First-principles data

amorphous InGaZnO₄ cooled from the melt at 3 K/ps, Zn atom (neighbours O at 1.91, 1.95 and 1.98 Å; nearest metal In at 2.95 Å; 2.08 Å from the defect) at an O vacancy (charge +1; the missing O was bonded to 1 Ga and 3 Zn; nearest metals Ga at 1.8 Å, Zn at 2.1 Å, Zn at 2.9 Å, Zn at 3.1 Å and Ga at 3.3 Å) | HSE06 on r2SCAN geometries (remark: not checked against measurements; a learned potential made the glass; it may ionize in a larger cell; the isotropic part lacks core polarization; this form is never the stable one in HSE06) | isotropic HFCC of ⁶⁷Zn 41.9 MHz | smallest-magnitude principal value of the ⁶⁷Zn hyperfine tensor 38.2 MHz | intermediate-magnitude principal value of the ⁶⁷Zn hyperfine tensor 40.5 MHz | principal ⁶⁷Zn hyperfine coupling constant of largest magnitude 46.8 MHz
diamond cubic silicon, complex of a Li interstitial and substitutional Zn (Liᵢ–Zn_Si), most stable geometry for each charge state | DD-r2SCAN | transition level ε(1−/0) measured from the VBM 0.24 eV | shift per unit pressure of the (0/-1) defect level measured from the valence band edge, E_T − E_V -5 meV/GPa | pressure dependence of the (0/-1) level depth below E_C, d(E_C − E_T)/dP -12 meV/GPa
gallium arsenide (GaAs) (F4̄3m, #216), primary As recoil, 24.8 eV PKA bonded to 4 Ga, 144-atom supercell, 0 K, recoil along [-0.08 -1 -0.75], 33° from the direction to a bonded neighbor, impact parameter 0.6 Å relative to the As atom 4.0 Å ahead, single trajectory | r2SCAN molecular dynamics | displacement of the primary knock-on atom from its lattice site at 59.69 fs 3.10 Å | displacement of the primary knock-on atom from its lattice site at 89.91 fs 3.63 Å | displacement of the primary knock-on atom from its lattice site at 136.77 fs 4.32 Å | displacement of the primary knock-on atom from its lattice site at 200.53 fs 5.19 Å | displacement of the primary knock-on atom from its lattice site at 301.92 fs 5.74 Å | displacement of the primary knock-on atom from its lattice site at 452.62 fs 5.22 Å
unsupported 10-cation-layer slab model of the rutile (P42/mnm) TiO₂ (001) surface, 2×2 cell of area 84 Å², 4 O on each side replaced one-for-one with NH | r2SCAN+rVV10 (remark: not checked against measurements) | layer-resolved ECoN averaged over both slab faces, cation layer 1 from the surface 3.8 | layer-resolved ECoN averaged over both slab faces, cation layer 2 from the surface 4.5 | layer-resolved ECoN averaged over both slab faces, cation layer 3 from the surface 5.75 | layer-resolved ECoN averaged over both slab faces, cation layer 4 from the surface 5.45 | layer-resolved ECoN averaged over both slab faces, cation layer 5 from the surface 5.8